Computed values

(100) monoclinic Hf₂Te₃ surface (P2₁/m, No. 11), t_film = 13.9 Å
functional: PBEsol
work function φ: 4.26 eV

(100) tetragonal Sn₂Ti₂Sc₂O surface (I4/mmm, No. 139), t_film = 10.3 Å
functional: LDA
work function φ: 3.82 eV

(100) orthorhombic PdLaMg₂ surface (Cmcm, No. 63), t_film = 10.7 Å
functional: PBEsol
work function φ: 3.28 eV

(110) orthorhombic TiWO₄ surface (Pmc2₁, No. 26), t_film = 7.2 Å
functional: PBEsol
work function φ: 4.35 eV

ordered Zr₀.₂₅Ti₀.₇₅Se₂, Sn dopant on a Ti site in a sheet, 1 out of 9
functional: vdW-DF3-opt2
work function φ: 5.71 eV

(110) tetragonal Ga₂Co₃ surface (P4/mmm, No. 123), t_film = 4.0 Å
functional: HSE03
remark: doubtful: the cells may be in different spin or electronic states, so their differences needn't come from the stated change
work function φ: 4.35 eV

(010) monoclinic AuRuLa₄ surface (C2/c, No. 15), t_film = 12.7 Å
functional: PBEsol
work function φ: 3.00 eV

(101) tetragonal CuRh₂Mg₃ surface (P4/mmm, No. 123), t_film = 11.9 Å
functional: r²SCAN
work function φ: 3.55 eV

Ta4ZnGaC2 (P-6m2), (11-20) surface, 6.2 Å film
functional: HSE06
work function φ: 3.68 eV

(100) tetragonal TaTi₂Ge₂ surface (P4/mbm, No. 127), t_film = 13.5 Å
functional: HSE03+SOC
work function φ: 4.20 eV

(100) orthorhombic Sn₂Al₂Sr₃ surface (Immm, No. 71), t_film = 11.1 Å
functional: HSE06
work function φ: 3.65 eV

(010) monoclinic PtSTe surface (P2₁/m, No. 11), t_film = 13.6 Å
functional: PBEsol
work function φ: 4.98 eV

La4N2O, (11-20) film, about 9 Å thick (on the ordered crystal's own axes)
functional: HSE06
work function φ: 2.52 eV

(100) orthorhombic NiZrSi surface (Imm2, No. 44), t_film = 7.8 Å
functional: PBEsol
work function φ: 4.31 eV

Cr4Al, (110) film, about 9 Å thick ({310} on the underlying cubic axes), with V for the outermost Cr
functional: PBEsol
work function φ: 3.84 eV

(100) tetragonal SnIn₂Ti₅ surface (I4/mmm, No. 139), t_film = 6.2 Å
functional: PBEsol
work function φ: 4.20 eV

MoW₂Ta₃, (100) slab, approximately 8 Å thick, indexed in the unit cell of the ordered structure
functional: PBEsol
work function φ: 3.97 eV

Cu₂YSi₂, (100) slab, thickness ~8 Å, Au replacing the outermost Cu atoms
functional: PBEsol
work function φ: 4.42 eV

(110) tetragonal FeMn₄Ta₅ surface (P4/mmm, No. 123), t_film = 4.3 Å
functional: PBEsol
work function φ: 4.54 eV

IrNi2 (I4/mmm), (001) surface, 20.6 Å film
functional: rVV10
work function φ: 5.12 eV

(001) monoclinic AlAuMgCa surface (C2/m, No. 12), t_film = 7.6 Å
functional: TASK
work function φ: 2.93 eV

(0001) trigonal Pd₂Pt₇ surface (P-31m, No. 162), t_film = 13.5 Å
functional: HSE06
work function φ: 5.86 eV

(110) cubic AlZnCuPd surface (F-43m, No. 216), t_film = 6.3 Å
functional: r²SCAN
remark: doubtful: the k-mesh, or the interpolation on it, may be too coarse
work function φ: 4.78 eV

orthorhombic CoFePBr (Pmm2, No. 25), two-dimensional structure, 2 monolayers
functional: rev-vdW-DF2
remark: doubtful
work function φ: 3.58 eV

(010) monoclinic Sn₅GeSe₆ surface (C2/m, No. 12), t_film = 18.7 Å
functional: r²SCAN
work function φ: 4.18 eV

(10-10) hexagonal palladium monotelluride surface, t_film = 7.2 Å
functional: SOGGA
work function φ: 4.63 eV

Sn2S2SeTe (Pm), sheet, 1 layer
functional: rev-vdW-DF2
remark: doubtful
work function φ: 5.74 eV

orthorhombic NiGe (Pnma), (110) surface, 5.8 Å film
functional: PBEsol
work function φ: 4.56 eV

(010) monoclinic AuInAs₂ surface (C2/m, No. 12), t_film = 7.4 Å
functional: rMS-RPBEl
work function φ: 4.40 eV

(110) tetragonal InRh₂Y₃ surface (P4/mmm, No. 123), t_film = 9.5 Å
functional: r²SCAN
work function φ: 3.48 eV

IrGaAl4 (I41/amd), (010) surface, 6.3 Å film
functional: PBEsol
work function φ: 4.56 eV

MgSnAt4, neutral Sn vacancy in a sheet, 36-atom cell
functional: PBEsol
work function φ: 5.39 eV